DFT results

MACE-MPA-0 (machine-learned potential) predicts that Ca2PdAu3Cd2 (P3m1) (remark: without LO-TO splitting) has a maximum zone-center phonon frequency (no LO-TO splitting) of 175 1/cm.